Simulation summary

crystal & space group & case & functional & remark & result \\
\hline
Sc$_6$RuTe$_2$ & P31m & iodine replacing tellurium, 1 out of 6 & PET-OMat-S (machine-learned potential) & - & ΔE$_{sub}$ 1.35 eV \\
Mn$_2$Ga$_2$Se$_5$ & P$\bar{3}$m1 & - & rVV10 & not the ground state & net magnetic moment μ 1.05 μB/atom \\
(100) BeZnS$_2$ surface & Pmn2$_1$ & t$_{film}$ = 10.8 Å & HSE12s & - & theoretical E$_{gap}$ 4.18 eV \\
KTlO & C2/m & - & HSE06 & - & theoretical E$_{gap}$ 1.86 eV \\